First-principles data

Sc2LuAlO6 (P-6m2), at 16 GPa
functional: LDA
a: 3.326 Å
cell parameter along the c axis: 11.24 Å
ρ_calc: 5.981 g/cc
average nearest-neighbor distance ⟨dNN⟩: 1.946 Å
average of the 5 shortest interatomic distances from the Lu site: 2.001 Å